rhombohedral LaYCu2O6 (space group R32) was studied in DFT (LDA) (remark: doubtful: the cell and its end members may not have kept one structure), where its formation energy referenced to the R-3c phases of LaCuO3 and YCuO3 equals 13.17 meV/atom.